At the PET-OMat-S (machine-learned potential) level, Si_Ge (4-fold site) in orthorhombic Ca2Cu4PtGe3 [C222, orthorhombic] (site fraction 1/9) shows a substitution energy of -0.08 eV.